First-principles data

Crystal & System & Theory & Remark & Result \\
\hline
hydroxylated α-cristobalite SiO2(101) with 4.9 single silanols per nm² & etch step (*O)2(*S)SiF + HF(g) → (*O)(*S)SiF2 + *OH (HF breaking the Si-O back bond; S in place of one of the site's O neighbours), periodic surface cell, 1.63 nm² in area & HSE06-D3(BJ)//r2SCAN+rVV10 & r2SCAN+rVV10 missed its lab check on barriers & intrinsic activation energy (relative to the adsorbed reactant) 1.73 eV; energy of the TS referenced to the separated reactants 1.04 eV; reverse barrier 0.86 eV \\
H-terminated Si(001)-(2×1) & reaction Si2H6(g) + H* → SiH3* + SiH4(g) (exchange with a surface group; the molecule's Si atom gives one of its own H atoms to the leaving group, and takes the surface's) at a surface Si atom, slab model with a 2.36 nm² lateral cell & ωB97M-V//r2SCAN+rVV10 with a CCSD(T) cluster correction & not checked against measurements & activation barrier from the adsorbed state 2.03 eV; apparent barrier referenced to separated reactants 1.55 eV; reverse reaction barrier relative to the adsorbed product state 2.08 eV; maximum uphill energy along the full pathway through desorption, from any state to any later one 2.03 eV \\
Si(001)-(2×1):H surface, apart from the reacting sites & reaction AsH3(g) → AsH2* + H* (dissociative adsorption) at the two atoms of one dimer (bare Ge and bare Ge), slab model with a 2.36 nm² lateral cell & rev-vdW-DF2//r2SCAN+rVV10 & r2SCAN+rVV10 missed its lab check on barriers & activation barrier from the adsorbed state 0.64 eV; apparent barrier referenced to separated reactants 0.00 eV; reverse barrier 1.72 eV \\
β-Si3N4(0001) with 6.0 surface NH2 and 6.0 surface NH species per square nanometre & reaction N-H* + Hf(MeCp)2Me(OMe) → N-Hf(MeCp)2(OMe)* + CH4 (first ligand exchange), slab model with a 1.50 nm² lateral cell & ωB97M-V//r2SCAN+rVV10 & r2SCAN+rVV10 missed its lab check on barriers & activation barrier from the adsorbed state 1.80 eV; apparent barrier referenced to separated reactants 0.97 eV; reverse reaction barrier relative to the adsorbed product state 2.39 eV; maximum uphill energy along the full pathway through desorption, from any state to any later one 1.80 eV \\
a-TiO2 (4.1 OH nm⁻²) with adsorbed Mo(CO)5 formed from Mo(CO)6 by release of CO & reaction Mo(CO)5* + H2 → Mo(CO)5(H2) (which leaves the surface), 1.46 nm² of surface per supercell & optB88-vdW//r2SCAN+rVV10 & not checked against measurements; one patch of a glass that a learned potential made & E_a from the adsorbed state 0.72 eV; transition-state energy referenced to the reactants at infinite separation 0.63 eV; adsorbed-product state energy with respect to the isolated reactants 0.13 eV; ΔE_rxn (separated reactants → separated products) 0.92 eV; energy required to desorb the gaseous product 0.80 eV \\